formula, case, theory, remark, result
α-cristobalite SiO2(101) surface with 4.9 single silanol groups per nm², "band of the antisymmetric C-H stretch of CH3 bonded to Si (6 modes per cell) at the reacting site before the step O-SiMe3* + BCl3 → O-BCl2* + SiMe3Cl (earlier: SiMe3(NMe2) binds at O-H and loses NMe2 as HNMe2), 1.6 nm² cell", rev-vdW-DF2, such values missed their lab check in r2SCAN+rVV10, intensity-weighted band center in the harmonic approximation 3010 cm⁻¹
pristine InP(110), "Si atom (in Cl2HSi; bonded to H and 2 Cl, and to P of the surface) of reacted SiHCl3 (split into Cl2HSi (on P) and Cl (on In)), coverage 0.68 per nm²", PBEsol ΔSCF on r²SCAN+rVV10 geometries, not checked against measurements; other products may be lower, Si 2p3/2 XPS peak shift on the binding-energy scale (zero at Si bonded to H and 3 Cl in gas-phase SiHCl3) -2.30 eV
a-InGaZnO (In:Ga:Zn = 2:1:2), "O atom (bonded to 1 In, 1 Ga and 2 Zn; 3.54 Å from the defect) at interstitial H (charge -1; as a hydroxyl; nearest metals In at 2.7 Å, Zn at 2.7 Å, Zn at 2.7 Å, Ga at 2.9 Å and Zn at 3.0 Å)", LAK on r²SCAN geometries, "such values missed their lab check; a learned potential made the glass; metals trap two of the electrons, and in HSE06 such forms are almost never as stable as charge +1; includes a lasting rearrangement of the glass", ¹⁷O quadrupolar coupling constant C_Q -2.57 MHz
clean Mo(110), "band of the symmetric Si-C stretch of CH3 bonded to Mo and Si (one mode per cell) at the reacting site before the step Cl* + SiMe3* → SiMe3Cl (earlier: SiMe3Cl dissociates at its bond to Cl), 1.1 nm² cell", DFT-PBEsol, such values missed their lab check in r2SCAN+rVV10, harmonic vibrational frequency 585 cm⁻¹
an N dangling bond (backed by two Si) near the interface of Si3N4 on the polar faces of Al0.25Ga0.75N, "2.4 Å into the amorphous Si3N4 from interface 2, the N face, (000-1), of Al0.25Ga0.75N against Si3N4, total charge 0, reaction: N-H + H′2 → N-H′ + HH′", HISS, "one path at one site in one model; an end point may not be fully relaxed; more than one step, with one saddle converged; the path dips below its end; not checked against measurements", activation energy of the reverse reaction 1.24 eV
a Ge dangling bond (backed by two Si and one Ge) with added O near the interface of SiO2 on relaxed Si0.5Ge0.5(001), 0.9 Å into the Si0.5Ge0.5 from interface 1, HISS, "one site in one model; the site was built around H, so may be tight; a lower structure may be missing; the passivant also bonds to other atoms; its rebonding leaves an atom further out short of a bond; not checked against measurements", "energy change upon passivation, with atoms supplied by or released as O2 molecules and the Fermi energy at the center of the Si0.5Ge0.5 bandgap (negative when exothermic) -3.60 eV; passivation reaction energy (negative if exothermic) from H2O, releasing H2 (Fermi level at mid-gap of Si0.5Ge0.5) -0.84 eV"
interstitial O atom near the interface of a Si4O5N2 layer on Si(001), "0.1 Å into the amorphous Si4O5N2 from interface 1, bonded to 2 Si at charge 0, bonded to 2 Si at charge -2, Fermi level at the VBM of Si, against O2 molecules", HISS, one site in one model; not checked against measurements, ΔH_f (q = 0) -4.20 eV
"fluorinated wurtzite ZnO(10-10), with 11.9 F per nm²", "surface Zn atom (bonded to 2 F and O, and to I of the adsorbate; 1.3 Å below the adsorbate-free surface's top heavy atom) beside reacted SiH2I2 (split into FH2ISi (with F from the slab, with no bond to the surface) and I (on Zn)), coverage 0.75 per nm²", PBEsol ΔSCF on r²SCAN+rVV10 geometries, "its lab check passed, but had no case like this; the surface is metastable, as it has a lower form; other products may be lower", Zn 2p3/2 relative binding energy (substrate line set to zero) 0.69 eV